Calculated properties

crystal & case & method & remark & result \\
\hline
OH-terminated α-cristobalite SiO2(101) with 4.9 single Si-OH groups per nm² & loss peak (mostly the O-H stretch of weakly hydrogen-bonded OH bonded to Si; the lower in wavenumber of 2 such) in the infrared difference spectrum (after less before, reacting groups only, field normal to the surface, 20 cm-1 line width) of the step O-H* + Ir(EtCp)(cod) → O-Ir(cod)* + EtCpH (cod = 1,5-cyclooctadiene), in-plane cell area of 1.6 nm² & r2SCAN+rVV10 & not checked against measurements; the product may have lower forms & infrared intensity lost (per cell, as that of one line of the same height) 18 km/mol \\
bare Rh(111) & ordered monolayer of the thiol C10H5F17S (R-SH → RS* + ½ H2, R = 1H,1H,2H,2H-perfluorodecyl), 2.3 molecules per nm², 1 per cell & optB88-vdW on rev-vdW-DF2 geometries & this kind of calculation missed its lab check; such changes were mostly too negative; noisy by about 0.05 eV & change in work function on coating -0.22 eV \\
amorphous Ga-Zn oxide (Ga:Zn = 1:5) & Zn atom (bonded to 4 O at 1.96 to 2.01 Å), defect-free, quenched sample 6 & r²SCAN & such values missed their lab check; a learned potential made the glass; the sign means little, as η is near 1 & quadrupole coupling C_Q of ⁶⁷Zn -11.3 MHz; field-gradient asymmetry η 0.96 \\
bare SnO2(110) in the rutile structure & ordered monolayer of the thiol C10H5F17S (R-SH → RS* + H*, R = 1H,1H,2H,2H-perfluorodecyl, H* on a surface anion), areal density 2.33 nm⁻², 1-molecule supercell & rev-vdW-DF2 & this kind of calculation missed its lab check; sensitive to the slab's thickness; such tilts were far too large & tilt of the tails from the surface normal 54 degrees \\